Relaxed structures from a DFT study of interstitial N in a stack of monoclinic HfO2(010) between Mo(110) electrodes with 5.6 more O per nm²

They can include metastable forms and reference structures, such as a clean host or a free molecule. Learned potentials proposed many of the starting structures, and made any amorphous part.

A periodic cell (Hf56Mo75NO124), relaxed in HSE06:
256
Lattice="10.59 0 0 -1.6816 10.0883 0 -0.1836 -0.7258 30.254" pbc="T T T"
Mo 7.865 5.653 0.035
Mo 7.596 0.502 0.117
Mo 4.98 2.498 0.082
Mo 7.641 3.087 0.112
Mo -0.057 6.478 0.103
Mo 8.118 8.322 0.075
Mo 0.204 9.121 0.141
Mo -0.17 3.83 0.157
Mo 3.761 3.439 2.144
Mo 4.009 6.119 2.135
Mo 4.228 8.791 2.127
Mo 7.002 9.496 2.149
Mo 0.786 0.041 2.158
Mo 3.493 0.723 2.183
Mo 6.185 1.388 2.159
Mo 1.028 2.715 2.194
Mo 9.147 4.774 2.247
Mo 1.308 5.452 2.238
Mo 6.668 6.785 2.232
Mo -1.164 7.414 2.227
Mo 1.538 8.097 2.221
Mo 8.973 2.088 2.251
Mo 6.467 4.101 2.258
Mo 7.423 0.41 4.391
Mo 10.114 1.072 4.396
Mo 2.26 1.751 4.389
Mo 4.961 2.42 4.371
Mo 7.675 3.107 4.381
Mo -0.189 3.762 4.43
Mo 2.523 4.464 4.386
Mo 5.2 5.101 4.404
Mo 7.941 5.778 4.429
Mo 0.056 6.443 4.433
Mo 2.788 7.149 4.405
Mo 5.493 7.795 4.384
Mo 8.211 8.478 4.429
Mo 0.313 9.133 4.415
Mo 3.038 9.81 4.359
Mo 6.22 1.385 6.499
Mo 1.078 2.763 6.532
Mo 0.787 0.039 6.648
Mo 3.52 0.75 6.581
Mo 8.932 2.07 6.602
Mo 3.746 3.437 6.638
Mo 6.42 4.092 6.556
Mo 9.183 4.78 6.62
Mo 1.295 5.455 6.64
Mo 3.986 6.127 6.648
Mo 6.686 6.777 6.597
Mo 1.541 8.14 6.614
Mo 4.257 8.825 6.612
Mo 6.97 9.443 6.617
Mo -1.182 7.43 6.664
Mo 3.091 9.839 8.619
Mo 10.193 1.306 8.655
Mo 5.049 2.365 8.699
Mo 7.584 2.939 8.685
Mo 7.878 5.635 8.713
Mo 0.282 9.201 8.694
Mo 7.442 0.412 8.807
Mo 2.264 1.737 8.764
Mo -0.196 3.909 8.829
Mo 2.434 4.31 8.788
Mo 5.291 5.116 8.818
Mo 5.482 7.752 8.837
Mo 0.091 6.563 8.922
Mo 2.707 7.226 8.861
Mo 8.006 8.429 8.878
O 9.321 0.077 9.937
O 3.559 5.468 10.019
O -0.878 8.145 10.131
O 9.428 5.436 10.156
O -0.255 2.531 10.499
O 2.387 2.913 10.504
O 4.069 7.926 10.468
O 6.806 7.853 10.543
O 2.15 0.261 10.577
O 6.531 5.259 10.556
O 1.383 7.1 10.603
O 4.994 2.773 10.659
O 7.744 2.939 10.662
O 7.03 0.357 10.887
Hf 8.793 1.413 11.511
Hf 3.633 1.487 11.499
Hf 8.033 6.405 11.527
Hf 2.923 6.441 11.721
Hf 0.962 3.431 11.941
Hf 0.301 8.688 11.868
Hf 6.319 3.618 11.973
Hf 5.48 8.746 11.957
O 2.063 9.717 12.463
O 2.609 4.683 12.599
O 7.955 4.781 12.707
O 7.19 9.779 12.657
O -1.179 7.373 12.805
O -0.414 2.243 13.017
O 2.248 2.202 13.022
O 4.886 2.297 13.093
O 7.541 2.286 13.12
O 6.76 7.302 13.085
O 1.49 7.36 13.133
O 4.123 7.389 13.051
O 0.066 4.739 13.28
O 5.29 4.822 13.322
O -0.652 9.764 13.356
O 6.29 -0.312 13.534
Hf 3.674 3.696 14.123
Hf 8.976 3.673 14.108
Hf 8.181 8.702 14.061
Hf 2.871 8.768 14.158
Hf 0.17 6.423 14.517
Hf 0.973 1.358 14.568
Hf 6.27 1.421 14.592
Hf 5.46 6.472 14.567
O 9.859 0.332 15.211
O 4.499 0.397 15.216
O 3.696 5.427 15.206
O 9.023 5.422 15.154
O -0.238 2.796 15.645
O 2.393 2.787 15.561
O 7.706 2.78 15.592
O -1.027 7.83 15.562
O 1.601 7.843 15.625
O 6.897 7.848 15.582
O 5.038 2.834 15.69
O 4.238 7.848 15.688
O 1.058 5.396 16.015
O 6.354 5.4 16.02
O 1.89 0.361 16.061
O 7.173 0.379 16.106
Hf 3.618 1.434 16.746
Hf 8.937 1.405 16.73
Hf 8.115 6.449 16.678
Hf 2.802 6.464 16.738
Hf 6.367 3.674 17.144
Hf 0.235 8.699 17.136
Hf 1.035 3.666 17.151
Hf 5.529 8.72 17.174
O 8.155 4.64 17.631
O 3.644 -0.322 17.814
O 8.945 -0.334 17.819
O 2.798 4.707 17.796
O -1.178 7.386 18.071
O -0.367 2.284 18.167
O 4.919 2.287 18.207
O 4.098 7.328 18.209
O 2.267 2.292 18.259
O 7.573 2.293 18.296
O 1.444 7.32 18.293
O 6.759 7.313 18.257
O 1.009 -0.342 18.662
O 6.291 -0.335 18.681
O 0.152 4.702 18.672
O 5.494 4.713 18.668
Hf 3.716 3.695 19.321
Hf 8.965 3.731 19.325
Hf 2.857 8.711 19.325
Hf 8.183 8.674 19.318
Hf 0.984 1.388 19.736
Hf 6.287 1.416 19.756
Hf 0.082 6.423 19.763
Hf 5.486 6.454 19.764
N 8.591 5.715 19.927
O 9.835 0.341 20.401
O 4.547 0.363 20.426
O 3.759 5.421 20.401
O 2.442 2.793 20.787
O 7.714 2.837 20.815
O 1.578 7.874 20.823
O 6.832 7.899 20.806
O -0.2 2.738 20.863
O 5.066 2.796 20.879
O 4.222 7.846 20.898
O -1.065 7.888 20.902
O 9.421 5.177 21.037
O 1.24 5.383 21.168
O 1.904 0.379 21.274
O 7.193 0.394 21.27
O 6.27 5.447 21.354
Hf 3.635 1.413 21.905
Hf 8.949 1.425 21.893
Hf 2.816 6.472 21.9
Hf 8.033 6.479 21.921
Hf 1.071 3.686 22.305
Hf 0.227 8.716 22.347
Hf 6.33 3.68 22.366
Hf 5.497 8.738 22.352
O 8.926 -0.29 23.038
O 2.79 4.743 23.037
O 3.628 -0.291 23.073
O 7.962 4.777 23.124
O -0.372 2.288 23.403
O 4.906 2.292 23.405
O -1.222 7.368 23.428
O 2.264 2.308 23.49
O 7.568 2.289 23.451
O 1.434 7.339 23.458
O 4.071 7.362 23.464
O 6.71 7.368 23.471
O 0.122 4.746 23.785
O 1.015 -0.304 23.884
O 6.246 -0.298 23.855
O 5.391 4.72 23.876
Hf 3.676 3.686 24.498
Hf 8.982 3.7 24.465
Hf 2.861 8.768 24.54
Hf 8.174 8.766 24.485
Hf 6.262 1.445 24.93
Hf 0.154 6.434 24.912
Hf 5.44 6.448 24.945
Hf 1.01 1.407 24.987
O 9.033 5.413 25.634
O 9.949 0.324 25.724
O 3.73 5.357 25.684
O 4.609 0.357 25.781
O 7.674 2.866 25.929
O 6.931 7.87 25.95
O -0.275 2.811 26.03
O 2.368 2.86 26.034
O 1.598 7.798 25.959
O 5.068 2.814 26.054
O -1.024 7.841 26.145
O 4.255 7.762 26.23
O 7.292 0.347 26.311
O 6.407 5.477 26.441
O 2.089 0.358 26.509
O 1.041 5.402 26.455
Hf 8.878 1.518 27.07
Hf 2.78 6.366 27.144
Hf 8.141 6.494 27.136
Hf 3.676 1.662 27.175
Hf 0.304 8.654 27.444
Hf 5.681 8.76 27.398
Hf 6.408 3.739 27.533
Hf 0.88 3.612 27.595
O 8.049 4.848 28.28
O 8.687 -0.088 28.437
O 7.412 2.219 28.369
O -0.441 2.201 28.544
O 6.799 7.393 28.529
O 1.982 7.796 28.503
O 2.169 2.353 28.562
O 4.732 3.054 28.554
O 2.154 4.94 28.567
O -0.885 7.216 28.747
O 3.921 0.495 28.913
O 4.219 6.054 28.897
O 1.136 -0.278 28.971
O 4.516 8.786 29.089
Mo 9.933 0.402 30.084
Mo 2.157 1.011 30.218
Mo 2.161 3.668 30.244
Mo 5.017 4.487 30.206
Mo 2.482 6.353 30.177
Mo 5.411 7.073 30.2
Mo 2.678 9.002 30.222

A periodic cell (Hf56Mo75NO124, net moment 1 μB), relaxed in HSE06:
256
Lattice="10.59 0 0 -1.6816 10.0883 0 -0.1836 -0.7258 30.254" pbc="T T T"
Mo 7.862 5.646 0.032
Mo 7.606 0.5 0.115
Mo 4.992 2.495 0.075
Mo 7.643 3.085 0.111
Mo -0.054 6.475 0.099
Mo 8.13 8.319 0.064
Mo 0.237 9.107 0.127
Mo -0.158 3.827 0.161
Mo 0.796 0.032 2.146
Mo 3.771 3.433 2.142
Mo 4.018 6.115 2.135
Mo 4.236 8.787 2.131
Mo 7.013 9.494 2.148
Mo 3.507 0.722 2.186
Mo 6.194 1.385 2.164
Mo 1.038 2.711 2.191
Mo 9.157 4.769 2.246
Mo 1.318 5.445 2.242
Mo 6.677 6.783 2.234
Mo -1.152 7.411 2.222
Mo 1.55 8.092 2.22
Mo 8.983 2.084 2.252
Mo 6.475 4.097 2.26
Mo 7.433 0.406 4.392
Mo 10.124 1.07 4.396
Mo 2.267 1.746 4.389
Mo 4.971 2.417 4.372
Mo 7.684 3.104 4.382
Mo -0.181 3.757 4.429
Mo 2.531 4.458 4.385
Mo 5.206 5.097 4.405
Mo 7.949 5.776 4.428
Mo 0.063 6.439 4.435
Mo 2.796 7.146 4.409
Mo 5.502 7.792 4.382
Mo 8.221 8.476 4.427
Mo 0.321 9.129 4.412
Mo 3.046 9.805 4.36
Mo 6.226 1.381 6.499
Mo 1.086 2.761 6.534
Mo 0.797 0.035 6.648
Mo 3.528 0.748 6.581
Mo 8.943 2.068 6.604
Mo 3.752 3.432 6.642
Mo 6.428 4.089 6.56
Mo 9.188 4.778 6.623
Mo 1.302 5.452 6.637
Mo 3.993 6.122 6.646
Mo 6.695 6.772 6.59
Mo 1.551 8.139 6.617
Mo 4.266 8.822 6.617
Mo 6.978 9.438 6.617
Mo -1.173 7.428 6.662
Mo 3.11 9.831 8.629
Mo 10.204 1.304 8.659
Mo 5.058 2.353 8.702
Mo 7.587 2.931 8.691
Mo 7.885 5.639 8.714
Mo 0.291 9.198 8.694
Mo 7.461 0.416 8.807
Mo 2.272 1.731 8.77
Mo -0.186 3.909 8.834
Mo 2.432 4.313 8.792
Mo 5.296 5.127 8.823
Mo 5.489 7.732 8.844
Mo 0.096 6.563 8.924
Mo 2.71 7.214 8.859
Mo 8.013 8.425 8.877
O 9.328 0.075 9.935
O 3.561 5.47 10.022
O -0.869 8.145 10.122
O 9.428 5.438 10.153
O 4.063 7.945 10.441
O -0.254 2.531 10.492
O 2.386 2.917 10.498
O 6.533 5.253 10.549
O 6.805 7.847 10.538
O 2.156 0.261 10.567
O 1.388 7.095 10.595
O 4.995 2.763 10.655
O 7.743 2.938 10.66
O 7.037 0.352 10.874
Hf 8.795 1.413 11.521
Hf 3.627 1.489 11.516
Hf 8.026 6.399 11.546
Hf 2.918 6.437 11.733
Hf 0.957 3.431 11.95
Hf 0.3 8.687 11.876
Hf 6.314 3.612 11.982
Hf 5.479 8.75 11.964
O 2.059 9.717 12.461
O 2.602 4.682 12.6
O 7.946 4.776 12.713
O 7.188 9.774 12.655
O -1.183 7.371 12.799
O -0.417 2.24 13.01
O 2.243 2.197 13.015
O 4.123 7.394 13.039
O 4.882 2.301 13.091
O 7.537 2.279 13.114
O 6.757 7.3 13.078
O 1.488 7.358 13.128
O 0.061 4.74 13.271
O 5.283 4.827 13.308
O -0.651 9.759 13.35
O 6.283 -0.306 13.522
Hf 3.675 3.699 14.137
Hf 8.978 3.667 14.123
Hf 8.182 8.694 14.068
Hf 2.869 8.768 14.172
Hf 0.175 6.418 14.533
Hf 0.98 1.348 14.578
Hf 6.265 1.418 14.601
Hf 5.461 6.469 14.575
O 9.861 0.323 15.201
O 4.497 0.398 15.219
O 3.706 5.426 15.211
O 9.035 5.411 15.17
O 2.395 2.777 15.547
O -0.238 2.79 15.628
O 7.703 2.777 15.587
O -1.03 7.823 15.576
O 1.598 7.842 15.622
O 6.899 7.844 15.575
O 5.031 2.832 15.688
O 4.236 7.85 15.68
O 1.083 5.386 15.992
O 6.362 5.395 16.004
O 1.891 0.349 16.058
O 7.172 0.361 16.086
Hf 8.928 1.384 16.719
Hf 8.116 6.457 16.697
Hf 3.605 1.437 16.767
Hf 2.802 6.473 16.759
Hf 1.033 3.662 17.148
Hf 6.338 3.675 17.152
Hf 0.233 8.688 17.167
Hf 5.526 8.715 17.186
O 8.118 4.656 17.66
O 3.638 -0.315 17.821
O 8.933 -0.332 17.819
O 2.793 4.721 17.813
O -0.371 2.247 18.14
O -1.18 7.36 18.11
O 2.247 2.296 18.246
O 4.885 2.31 18.226
O 4.111 7.327 18.209
O 6.778 7.321 18.242
O 7.542 2.273 18.264
O 1.457 7.334 18.29
O 0.104 4.686 18.593
O 1.008 -0.324 18.653
O 6.271 -0.324 18.664
O 5.499 4.723 18.652
Hf 8.946 3.654 19.259
Hf 2.86 8.713 19.325
Hf 8.202 8.689 19.337
Hf 3.691 3.736 19.363
Hf 0.984 1.402 19.753
Hf 6.256 1.409 19.771
Hf 0.092 6.348 19.826
Hf 5.575 6.448 19.789
N 8.674 5.562 20.034
O 4.535 0.354 20.439
O 9.835 0.372 20.402
O 3.978 5.389 20.504
O 1.6 5.262 20.736
O -0.259 2.803 20.812
O 2.411 2.762 20.777
O 7.686 2.807 20.794
O 6.895 7.875 20.811
O 5.046 2.788 20.893
O 1.599 7.847 20.853
O -1.052 7.942 20.87
O 4.264 7.852 20.871
O 1.892 0.357 21.269
O 7.193 0.369 21.259
O 6.372 5.444 21.358
O -0.51 5.476 21.698
Hf 2.881 6.487 21.835
Hf 3.583 1.43 21.917
Hf 8.923 1.434 21.89
Hf 8.199 6.388 21.914
Hf 0.925 3.955 22.165
Hf 0.223 8.698 22.348
Hf 5.539 8.716 22.349
Hf 6.321 3.687 22.351
O 8.92 -0.286 23.036
O 2.711 4.793 22.994
O 3.608 -0.295 23.08
O 7.998 4.723 23.116
O -0.43 2.282 23.398
O 4.869 2.301 23.415
O 4.087 7.364 23.443
O 2.241 2.328 23.48
O 7.525 2.277 23.45
O 1.443 7.312 23.456
O -1.2 7.395 23.488
O 6.726 7.362 23.501
O 5.346 4.733 23.845
O 0.997 -0.285 23.876
O 6.244 -0.308 23.854
O 0.221 4.647 23.998
Hf 3.603 3.707 24.443
Hf 8.978 3.677 24.492
Hf 2.855 8.76 24.512
Hf 8.161 8.773 24.482
Hf 6.229 1.443 24.911
Hf 0.975 1.455 24.906
Hf 0.152 6.425 24.911
Hf 5.428 6.45 24.919
O 8.994 5.427 25.625
O 9.922 0.334 25.719
O 3.668 5.371 25.657
O 4.589 0.349 25.777
O 7.652 2.857 25.938
O 2.335 2.885 26.041
O 1.595 7.805 25.96
O 6.923 7.874 25.969
O -0.304 2.805 26.059
O 5.037 2.822 26.05
O -1.044 7.845 26.187
O 4.248 7.755 26.235
O 7.261 0.354 26.331
O 6.375 5.477 26.443
O 2.075 0.375 26.497
O 0.978 5.455 26.56
Hf 8.87 1.505 27.072
Hf 3.656 1.663 27.145
Hf 2.769 6.371 27.145
Hf 8.119 6.487 27.122
Hf 0.301 8.683 27.402
Hf 5.667 8.758 27.382
Hf 6.39 3.728 27.507
Hf 0.881 3.606 27.573
O 8.027 4.845 28.283
O 7.405 2.226 28.383
O 8.678 -0.092 28.452
O 6.791 7.393 28.544
O 1.958 7.802 28.531
O -0.44 2.187 28.558
O 2.163 2.347 28.576
O 4.73 3.055 28.567
O 2.19 4.914 28.575
O -0.897 7.201 28.814
O 3.923 0.501 28.912
O 4.225 6.058 28.907
O 1.147 -0.289 28.974
O 4.52 8.777 29.099
Mo 9.94 0.402 30.081
Mo 2.168 1.001 30.214
Mo 2.164 3.666 30.235
Mo 5.022 4.494 30.21
Mo 2.484 6.346 30.175
Mo 5.419 7.076 30.2
Mo 2.692 9.01 30.223
